With PET-OMat-S (machine-learned potential), we obtain for a neutral La vacancy (site 4 of 5) in La14InSn (P4/mmm) (32-atom cell, from the pure elements) a formation energy E_f of 1.35 eV.
Calculations on neutral interstitial Li in orthorhombic ordered AlAs0.8Sb0.2 (Imm2) (30-atom supercell, elemental reference states) with DFT (PBEsol) (remark: doubtful: it includes the strain energy of another functional's geometry) yield a formation energy E_f of 0.36 eV.
With HSE06 hybrid DFT, we obtain for a neutral Ta vacancy (site 1 of 2) in CrTiTaC3 (Cm) (24-atom cell, from the pure elements) (remark: doubtful: it includes the strain energy of another functional's geometry) a formation energy E_f of 8.09 eV.
With r2SCAN+D3(BJ), we obtain for neutral Y on the Ba site in orthorhombic AgYBaSSe2 (Cmcm) (36-atom supercell, elemental reference states) (remark: doubtful: it includes the strain energy of another functional's geometry) a formation energy E_f of 2.47 eV.
Calculations on a neutral Ag-on-Ca antisite in CaAgCu4 (F-43m) (24-atom cell, from the pure elements) with r2SCAN meta-GGA yield a formation energy E_f of 1.06 eV.
With SevenNet-0 (machine-learned potential), we obtain for a neutral Pd vacancy (site 5 of 5) in TiPd14Sn (P4/mmm) (32-atom cell, from the pure elements) a formation energy E_f of 1.08 eV.
Calculations on neutral Al on the As site (next to 3 Al and 1 In) in rhombohedral ordered In0.5Al0.5P0.5As0.5 (R3m) (32-atom supercell, elemental reference states) with DFT (PBEsol) (remark: doubtful) yield a formation energy E_f of 2.97 eV.
With DFT (PBEsol), we obtain for a neutral Br vacancy (site 2 of 2) in Cs4AuBr3 (Cmmm) (32-atom cell, from the pure elements) a formation energy E_f of 4.00 eV.
With DFT (PBEsol), we obtain for a neutral P vacancy (site 4 of 4) in Ga5Al3N4P4 (Pm) (32-atom cell, from the pure elements) a formation energy E_f of 1.51 eV.
With BEEF-vdW, we obtain for a neutral Te-on-Zn antisite (site 4 of 6) in Zn6S3Se2Te (P3m1) (36-atom cell, from the pure elements) (remark: doubtful: it includes the strain energy of another functional's geometry) a formation energy E_f of 3.78 eV.
With SevenNet-0 (machine-learned potential), we obtain for the neutral Y self-interstitial in tetragonal Al6Y (P4/nbm) (28-atom simulation cell, Al-rich chemical potentials) a formation energy E_f of 0.38 eV.
With optB88-vdW, we obtain for a neutral N vacancy (site 4 of 4) in Al2B5N7 (Cm) (42-atom cell, from the pure elements) (remark: doubtful: it includes the strain energy of another functional's geometry) a formation energy E_f of 7.30 eV.
Calculations on the neutral As vacancy in trigonal Al2BP2As (P3m1) (54-atom supercell, elemental reference states) with r2SCAN+D3(BJ)-ATM yield a formation energy E_f of 4.13 eV.
Calculations on the neutral Zn vacancy (site 4 of 5) in tetragonal GaZn7La2 (P-4m2) (30-atom supercell, elemental reference states) with rev-vdW-DF2 (remark: doubtful: it includes the strain energy of another functional's geometry) yield a formation energy E_f of 1.21 eV.
With HSE06 hybrid DFT, we obtain for the neutral Au vacancy (site 1 of 2) in rhombohedral Au4RhBa8 (R-3m) (26-atom supercell, elemental reference states) (remark: doubtful: it includes the strain energy of another functional's geometry) a formation energy E_f of 0.77 eV.
With mBEEF, we obtain for the neutral Sc vacancy in hexagonal Rh3ScB4 (P63/m) (32-atom supercell, elemental reference states) (remark: doubtful: it includes the strain energy of another functional's geometry) a formation energy E_f of 4.55 eV.
Calculations on neutral Mg on the Au site (site 4 of 5) in tetragonal AlAu14Mg (P4/mmm) (32-atom supercell, elemental reference states) with MACE-MPA-0 (machine-learned potential) yield a formation energy E_f of -0.90 eV.
With r2SCAN meta-GGA, we obtain for the neutral Cl vacancy (site 1 of 3) in triclinic MnKCl3 (P-1) (30-atom supercell, elemental reference states) (remark: doubtful: the run may have ended in a false, metastable or unconverged electronic or spin state) a formation energy E_f of 4.29 eV.
Calculations on a neutral Mn-on-Co antisite in HfNbMnCo (F-43m) (32-atom cell, from the pure elements) with MACE-MPA-0 (machine-learned potential) yield a formation energy E_f of -0.05 eV.
With DFT (PBEsol), we obtain for a neutral Cd vacancy in KCd2F5 (Immm) (32-atom cell, from the pure elements) a formation energy E_f of 7.31 eV.
With PET-OMat-S (machine-learned potential), we obtain for a neutral Tl vacancy in CaTl2Br4 (P-1) (35-atom cell, from the pure elements) a formation energy E_f of 1.38 eV.
Calculations on a neutral Ag-on-Au antisite (5-fold site) in La2Au3AgAl4 (P-4m2) (30-atom cell, from the pure elements) with r2SCAN+SOC (remark: doubtful: it includes the strain energy of another functional's geometry) yield a formation energy E_f of 1.40 eV.
With r2SCAN-L, we obtain for neutral interstitial He in tetragonal Ga4PtRu2 (I4/mmm) (28-atom supercell, elemental reference states) (remark: doubtful: it includes the strain energy of another functional's geometry) a formation energy E_f of 1.16 eV.
With r2SCAN meta-GGA, we obtain for the neutral Si vacancy (site 2 of 4) in monoclinic Nb5Ti5Si6 (Cm) (48-atom supercell, elemental reference states) a formation energy E_f of 3.69 eV.